Simulation summary

At the optB88-vdW level, WZrS2Te2 (space group P-6m2) (on the lattice of WMoS2Te2) shows a theoretical bandgap energy of 0.00 eV.